Computed values

r2SCAN predicts that the (100) face of ordered Hf0.75Zr0.25N (Imm2) (film thickness 6.2 Å) has a density of states within about 0.2 eV of the Fermi level of 0.530 states/eV per atom.
LDA (VWN) gives the (001) surface of AuCuIn (Cmcm) (11.3 Å film) a density of states within about 0.2 eV of the Fermi level of 0.372 states/eV per atom.